First-principles data

Q: What does r2SCAN meta-GGA give for a Zn atom (bonded to 5 O; 2.34 Å from the defect) at interstitial H (charge +1; as a hydroxyl; nearest metals Zn at 2.3 Å, Ga at 2.4 Å, Zn at 2.8 Å, In at 3.0 Å and Ga at 3.1 Å) in amorphous InGaZnO4 (remark: not checked against measurements; a learned potential made the glass; the structure isn't a minimum in HSE06; includes a lasting rearrangement of the glass; without the cell's charged background, about 0.2 eV higher per unit of positive charge; with the core hole its sign may differ)?
A: The initial-state chemical shift of the Zn 1s binding energy from its mean in the defect-free film is 0.14 eV and the Zn 1s binding energy shift in the initial-state approximation, relative to the same atom without the defect is 0.33 eV.